Calculated properties

r²SCAN+rVV10 predicts that a shorted capacitor of polar (Pca21) Hf0.5Zr0.5O2 (001) between Si-ended CoSi2(001) electrodes (8 cation planes thick, ordered alloy, fluorite-type CoSi2 strained to fit the film, abrupt single-domain model, polarization counted from cubic fluorite, with 1/2 N added for each outermost cation at its top interface, polarized away from the top interface, planes counted from the interface that the polarization points away from) (remark: not checked against measurements; the electrode is strained by up to 5.1%) has an out-of-plane polar cation–anion displacement in cation layer 2 of 0.30 angstrom, an out-of-plane polar cation–anion displacement in cation layer 3 of 0.31 angstrom, an out-of-plane polar cation–anion displacement in cation layer 4 of 0.31 angstrom, an out-of-plane polar cation–anion displacement in cation layer 5 of 0.31 angstrom, an out-of-plane polar cation–anion displacement in cation layer 6 of 0.31 angstrom and an out-of-plane polar cation–anion displacement in cation layer 7 of 0.30 angstrom.